Cs₂BrClF₂ (I4mm, #107), neutral vacant Br site (Va_Br), 30-atom cell, from the pure elements by r2SCAN => E_f 1.29 eV
MgZn₇S₅Se₃ (P3m1, #156), neutral vacant Zn site (Va_Zn) (site 3 of 7), 48-atom cell, from the pure elements by r²SCAN+rVV10 => E_f 4.48 eV
YCd₂BiO₆ (R3, #146), neutral H in an interstitial position (Hᵢ), 30-atom cell, from the pure elements by LDA (remark: doubtful: it includes the strain energy of another functional's geometry) => E_f -0.99 eV
IrAl₅ (I4/mcm, #140), neutral Kr in an interstitial position (Krᵢ), 24-atom cell, Ir-rich by PBEsol => E_f 5.86 eV
Hf₂Zr₂SSe₇ (P3m1, #156), neutral vacant Se site (Va_Se) (site 5 of 7), 48-atom cell, from the pure elements by SevenNet-0+D3(BJ) (machine-learned potential) => E_f 3.14 eV
Hf₃WO₈ (P2, #3), neutral vacant Hf site (Va_Hf) (site 1 of 3), 24-atom cell, from the pure elements by r²SCAN+D3(BJ)-ATM (remark: doubtful: it includes the strain energy of another functional's geometry) => E_f 3.59 eV
Co₅Ga₃ (Cmmm, #65), neutral vacant Ga site (Va_Ga) (14-fold site), 32-atom cell, Co-rich by BEEF-vdW (remark: doubtful: it includes the strain energy of another functional's geometry) => E_f 1.69 eV
SrPbTeO6 (P312), neutral Pb interstitial, 27-atom cell, from the pure elements by GAM => E_f 0.65 eV
Ca₂Ni₄InSb₃ (P4̄m2, #115), neutral vacant Ca site (Va_Ca), 30-atom cell, from the pure elements by MACE-MPA-0 (machine-learned potential) => E_f 2.96 eV
InAsO₄ (indium orthoarsenate) (Cmcm, #63), neutral vacant O site (Va_O) (3-fold site), 36-atom cell, from the pure elements by r2SCAN => E_f 3.25 eV
ordered GeS₀.₅Se₀.₅ (Cm, #8), neutral vacant Se site (Va_Se) (site 2 of 4), 48-atom cell, from the pure elements by PBEsol => E_f 2.42 eV
CoNiGe₄ (Fmmm, #69), neutral vacant Ni site (Va_Ni), 24-atom cell, from the pure elements by PET-OMat-S (machine-learned potential) => E_f 0.64 eV
Zr2TaNbTe8 (P-3m1), neutral Te vacancy (site 3 of 4), 36-atom cell, from the pure elements by r²SCAN+D3(BJ) (remark: doubtful: a reported test of magnetic order or of stability may not show what is said of it) => E_f 2.78 eV
TiMoPd₆ (Pmm2, #25), neutral vacant Pd site (Va_Pd) (site 4 of 4), 32-atom cell, from the pure elements by PBEsol => E_f 2.25 eV
Ca₂PdAu₃In₂ (P3m1, #156), neutral vacant Ca site (Va_Ca) (14-fold site), 32-atom cell, from the pure elements by HSE06 (remark: doubtful: it includes the strain energy of another functional's geometry) => E_f 2.96 eV
Y₄CNO₂ (I4/mmm, #139), neutral interstitial N (Nᵢ), 32-atom cell, from the pure elements by SOGGA (remark: doubtful: it includes the strain energy of another functional's geometry) => E_f -0.31 eV
Fe₄GaGe₃ (R3, #146), neutral B in an interstitial position (Bᵢ), 32-atom cell, from the pure elements by r2SCAN (remark: doubtful) => E_f 2.10 eV
Ti₄CoPt₃Si₄ (Pm, #6), neutral vacant Ti site (Va_Ti) (next to 1 Co, 5 Pt, 5 Si and 4 Ti), 24-atom cell, from the pure elements by r²SCAN+SOC (remark: doubtful: it includes the strain energy of another functional's geometry) => E_f 3.30 eV
LiHfPtAl (F4̄3m, #216), neutral vacant Li site (Va_Li), 32-atom cell, from the pure elements by PBEsol => E_f 0.97 eV
BaO6Br2 (C2/c), neutral Ba vacancy, 36-atom cell, from the pure elements by r2SCAN => E_f 12.54 eV
In₂Al₄N₃P₃ (P1, #1), neutral vacant Al site (Va_Al) (site 1 of 4), 24-atom cell, from the pure elements by PET-OMAD-S (machine-learned potential) => E_f 0.54 eV
FeAlO₄ (I4₁md, #109), neutral vacant Al site (Va_Al), 36-atom cell, from the pure elements by r2SCAN (remark: not the ground state) => E_f 12.66 eV
Zr₃SnTe₈ (P6₃mc, #186), neutral interstitial Sn (Snᵢ), 24-atom cell, from the pure elements by LDA (remark: doubtful: it includes the strain energy of another functional's geometry) => E_f -1.23 eV
Y3Rh2AuIn3 (P31m), neutral Au-on-Rh antisite, 27-atom cell, from the pure elements by SCAN+rVV10 (remark: doubtful: it includes the strain energy of another functional's geometry) => E_f -0.68 eV